Simulation summary

With DFT (PBEsol), we obtain for GeSiCSn in Pmn21, no. 31 (uniaxial strain ε = -1% along [001]) an E_strain of 0.733 meV per atom and a longitudinal stress in uniaxial tension (+) or compression (−) of -1.203 GPa.
With DFT (PBE), we obtain for SnMgSeTe in P4/mmm, no. 123 (uniaxial strain ε = -0.75% along [110]) an E_strain of 0.574 meV per atom and a longitudinal stress in uniaxial tension (+) or compression (−) of -0.806 GPa.
With PET-OMAD-S (machine-learned potential), we obtain for W2TaN3 in P-6m2, no. 187 (under biaxial strain of +1% in the (0001) plane) an E_strain of 3.361 meV per atom and an average in-plane stress (tensile positive) of 5.171 GPa.
Calculations on rhombohedral Sb in R-3m (+2% biaxial strain in the (0001) plane, other dimensions held) with DFT (PBE) yield an E_strain of 8.472 meV per atom and an average in-plane stress (tensile positive) of 2.042 GPa.
With PET-OMat-S+D3(BJ) (machine-learned potential), we obtain for ordered Ge0.2Si0.8C in I-4m2, no. 119 (uniaxial strain ε = +1.2% along [110]) an E_strain of 1.573 meV per atom and a longitudinal stress in uniaxial tension (+) or compression (−) of 3.910 GPa.
Calculations on Ga2PdLi in Fm-3m, no. 225 (under biaxial strain of +2.4% in the (001) plane) with PET-MAD-S 1.6 (machine-learned potential) yield an E_strain of 0.641 meV per atom and an average in-plane stress (tensile positive) of 0.624 GPa.
With DFT (PBE), we obtain for CdZn3S4 in P3m1 (+2.4% uniaxial strain along [0001], other dimensions held) an E_strain of 4.809 meV per atom and a longitudinal stress in uniaxial tension (+) or compression (−) of 2.912 GPa.
Calculations on ordered PbS0.25Se0.5Te0.25 in C2/m, no. 12 (uniaxial strain ε = -1% along [010]) with GFN1-xTB (tight binding) yield an E_strain of 0.526 meV per atom and a longitudinal stress in uniaxial tension (+) or compression (−) of -0.643 GPa.
Calculations on TaAlCa2O6 in I4/m, no. 87 (uniaxial strain ε = -1% along [100]) with DFT-LDA yield an E_strain of 0.990 meV per atom and a longitudinal stress in uniaxial tension (+) or compression (−) of -2.694 GPa.
With DFT (PBE), we obtain for a sheet of SnPbCl4 (uniaxially strained by +4% along a shortest lattice vector) an E_strain of 4.033 meV per atom and a uniaxial membrane stress (negative in compression) of 0.627 N/m.
With PET-OMat-S (machine-learned potential), we obtain for Sn2Mn in I4/mcm, no. 140 (uniaxial strain ε = +1% along [100]) an E_strain of 0.818 meV per atom and a longitudinal stress in uniaxial tension (+) or compression (−) of 1.292 GPa.
Calculations on In6PNAs4 in Pmm2, no. 25 (under biaxial strain of -2.4% in the (001) plane) with GFN1-xTB (tight binding) yield an E_strain of 5.467 meV per atom and an average in-plane stress (tensile positive) of -1.459 GPa.
Calculations on In2SbBi in R3m, no. 160 (under biaxial strain of -1.6% in the (0001) plane) with PET-OMAD-S (machine-learned potential) yield an E_strain of 4.213 meV per atom and an average in-plane stress (tensile positive) of -1.212 GPa.
With SevenNet-l3i5+D3(BJ) (machine-learned potential), we obtain for ordered W0.5Mo0.5Se2 in P-6m2, no. 187 (shear strain of +2.4% between the [1-100] and [11-20] directions) an E_strain of 1.409 meV per atom and a tangential stress of 0.940 GPa.
With DFT (PBEsol), we obtain for ordered Ge0.5Si0.5O2 in I41md, no. 109 (under biaxial strain of -0.5% in the (001) plane) an E_strain of 0.722 meV per atom and an average in-plane stress (tensile positive) of -2.224 GPa.
Calculations on rhombohedral Al4C3 (+1.6% equibiaxial strain in (0001), other strain components zero) with PET-OMat-S (machine-learned potential) yield an E_strain of 7.570 meV per atom and an average in-plane stress (tensile positive) of 6.277 GPa.
Calculations on In5PAs4 in Cm (-1.5% biaxial strain in the (001) plane) with GFN1-xTB (tight binding) yield an E_strain of 2.438 meV per atom and an average in-plane stress (tensile positive) of -0.939 GPa.
With PET-OMAD-S (machine-learned potential), we obtain for Ge3Si in P-6m2 (+2% uniaxial strain along [0001]) an E_strain of 3.770 meV per atom and a longitudinal stress in uniaxial tension (+) or compression (−) of 2.683 GPa.
Calculations on Nb2TaCN2 in P-6m2, no. 187 (under biaxial strain of +4.5% in the (0001) plane) with PET-MAD-S 1.6 (machine-learned potential) yield an E_strain of 82.71 meV per atom and an average in-plane stress (tensile positive) of 24.76 GPa.
With MACE-MPA-0 (machine-learned potential), we obtain for TaNb4N5 in P-6m2 (+2.4% biaxial strain in the (11-20) plane) an E_strain of 28.41 meV per atom and an average in-plane stress (tensile positive) of 16.78 GPa.
Calculations on ordered GeS0.25Se0.75 in Pm, no. 6 (uniaxial strain ε = -2.25% along [010]) with rev-vdW-DF2 yield an E_strain of 1.987 meV per atom and a longitudinal stress in uniaxial tension (+) or compression (−) of -1.256 GPa.
Calculations on ordered Hg0.6Zn0.4Se0.4Te0.6 in R3m, no. 160 (uniaxial strain ε = +1.2% along [11-20]) with Stillinger-Weber (force field) yield an E_strain of 0.612 meV per atom and a longitudinal stress in uniaxial tension (+) or compression (−) of 0.562 GPa.
Calculations on GaS in R-3m (-3% uniaxial strain along [1-100]) with DFT-LDA yield an E_strain of 6.335 meV per atom and a longitudinal stress in uniaxial tension (+) or compression (−) of -3.263 GPa.
With MACE-MPA-0 (machine-learned potential), we obtain for Cu2AgCo2 in R-3m, no. 166 (shear strain of +2.25% between the [0001] and [1-100] directions) an E_strain of 0.724 meV per atom and a tangential stress of 0.774 GPa.